rev-vdW-DF2 run on CHCCC adsorbate on Mo(321) finished: shortest bond from adsorbate C to surface Mo = 2.15 Å, longest C-C bond length within the adsorbate = 1.48 Å, C-H bond length within the adsorbate = 1.10 Å